Formula & Space group & Case & Method & Remark & Result \\
\hline
Sc$_4$COCl$_4$ & - & neutral Sc-site vacancy (next to 1 C, 3 Cl and 2 O) in a sheet, simulation box of 20 atoms & DFT-PBEsol & - & vertical height h between the lowest and highest atoms 5.752 angstrom; average outward displacement of the defect's nearest neighbors 0.039 angstrom; displacement d$_{max}$ of the most displaced host atom 0.353 angstrom \\
Bi$_2$Te$_3$ & - & substitutional Br on the Te site (3-fold site) in a sheet, 8.33% Br doping & DFT-PBEsol & - & vertical height h between the lowest and highest atoms 7.378 angstrom; ⟨d$_{NN}$⟩ (dopant site, 3-fold coordination) 3.045 angstrom; relative change in area per atom 2.247 % \\
GeBi$_2$Te$_4$ & - & substitutional Br on the Te site (next to 6 Bi) in a sheet, in-plane strain ε$_{xx}$ = ε$_{yy}$ = +3%, 6.25% Br & DFT-PBE & - & vertical height h between the lowest and highest atoms 11.01 angstrom; ⟨d$_{NN}$⟩ (dopant site, 6-fold coordination) 3.328 angstrom; relative change in area per atom 0.000 % \\
WSeTe & - & neutral W-site vacancy in a sheet, simulation box of 36 atoms & DFT-PBEsol & - & vertical height h between the lowest and highest atoms 3.532 angstrom; average outward displacement of the defect's nearest neighbors -0.055 angstrom; displacement d$_{max}$ of the most displaced host atom 0.088 angstrom \\
BiSbSeTe$_2$ & - & neutral Te-site vacancy (site 3 of 4) in a sheet, simulation box of 20 atoms & DFT-r2SCAN & - & vertical height h between the lowest and highest atoms 7.505 angstrom; average outward displacement of the defect's nearest neighbors -0.130 angstrom; displacement d$_{max}$ of the most displaced host atom 0.411 angstrom \\
CdI$_2$ & - & substitutional Al on the Cd site in a sheet, in-plane strain ε$_{xx}$ = ε$_{yy}$ = +2.25%, 8.33% Al & DFT-PBEsol & - & vertical height h between the lowest and highest atoms 3.351 angstrom; ⟨d$_{NN}$⟩ (dopant site, 6-fold coordination) 2.830 angstrom; relative change in area per atom 0.000 % \\
PtSe2 & - & Bi substituting for Pt in a sheet, 25% Bi & DFT-PBE & - & vertical height h between the lowest and highest atoms 2.919 angstrom; ⟨d$_{NN}$⟩ (dopant site, 6-fold coordination) 2.847 angstrom; relative change in area per atom 3.031 % \\
poitevinite (H$_2$CuSO$_5$) & - & two-dimensional structure, 2-layer stack & PBE+D3(BJ) & - & vertical height h between the lowest and highest atoms 10.35 angstrom; average interlayer spacing 5.070 angstrom \\
Bi$_2$Sb$_2$SeTe$_5$ & - & neutral Se antisite on the Te site (next to 1 Bi and 2 Sb) in a sheet, simulation box of 20 atoms & DFT-PBE & - & vertical height h between the lowest and highest atoms 7.444 angstrom; average outward displacement of the defect's nearest neighbors -0.027 angstrom; displacement d$_{max}$ of the most displaced host atom 0.048 angstrom \\
TiSSe & - & neutral Se-site vacancy in a sheet, simulation box of 36 atoms & DFT-PBEsol & - & vertical height h between the lowest and highest atoms 3.153 angstrom; average outward displacement of the defect's nearest neighbors 0.331 angstrom; displacement d$_{max}$ of the most displaced host atom 0.335 angstrom \\
NbMoSe$_4$ & - & substitutional Ga on the Nb site in a sheet, 25% Ga doping & DFT-PBEsol & - & vertical height h between the lowest and highest atoms 3.418 angstrom; ⟨d$_{NN}$⟩ (dopant site, 6-fold coordination) 2.607 angstrom; relative change in area per atom -0.386 % \\
SnSSe & - & neutral Sn-site vacancy in a sheet, 36-atom simulation cell, biaxially strained in-plane by +2.4% & DFT-PBEsol & - & vertical height h between the lowest and highest atoms 4.567 angstrom; average outward displacement of the defect's nearest neighbors -0.148 angstrom; displacement d$_{max}$ of the most displaced host atom 2.475 angstrom \\
Bi$_5$SbSeTe$_8$ & - & neutral Se antisite on the Te site (site 2 of 8) in a sheet, simulation box of 30 atoms & DFT-PBEsol & - & vertical height h between the lowest and highest atoms 7.480 angstrom; average outward displacement of the defect's nearest neighbors -0.042 angstrom; displacement d$_{max}$ of the most displaced host atom 0.057 angstrom \\
Ge$_2$S$_3$Se & - & substitutional P on the S site (site 1 of 3) in a sheet, 16.7% P doping & DFT-PBEsol & - & vertical height h between the lowest and highest atoms 3.067 angstrom; ⟨d$_{NN}$⟩ (dopant site, 3-fold coordination) 2.402 angstrom; relative change in area per atom -1.986 % \\
BiIr2NbS8 & - & neutral iridium vacancy (site 2 of 2) in a sheet, 36 atoms per supercell & DFT-r2SCAN & - & vertical height h between the lowest and highest atoms 3.376 angstrom; average outward displacement of the defect's nearest neighbors 0.124 angstrom; displacement d$_{max}$ of the most displaced host atom 0.601 angstrom \\
C & R-3m, rhombohedral & two-dimensional structure, 3-layer stack & rVV10 & doubtful: the cell's symmetry or starting geometry may have kept it from a lower structure & vertical height h between the lowest and highest atoms 6.990 angstrom; average interlayer spacing 3.495 angstrom \\